DFT results

We ran RPBE//rev-vdW-DF2 on the reaction Rh(C2H4)2(acac)* → Rh(C2H4)2* + acac* on Rh(111) precovered with 5.7 NH per nm² (1.57 nm² cell, acac: acetylacetonate) (remark: the barrier may be far too high, as the path may not begin at the reactant's lowest pose; the reactant is unbound in this method, so this means little) and found that its transition-state energy relative to the adsorbed reactant is 2.67 eV.
When the reaction Ir(EtCp)(cod)* → Ir(cyclo[CCH2CH2CHCHCH2CH2CH])(EtCp)* + H* on Ir(211) precovered with 1.1 (EtCp) per nm² (1.82 nm² cell, cod: 1,5-cyclooctadiene) is calculated with rev-vdW-DF2 (remark: this method missed its lab check on clean surfaces' barriers; the layer rearranges into a higher form than its reference, and a lower one may exist; an adsorbate's ring lies on the surface, and has nearly left its metal; the barrier may be far too high, as the path may not begin at the reactant's lowest pose; the search may have missed a lower arrangement of the layer), the transition-state energy relative to the adsorbed reactant is 0.82 eV.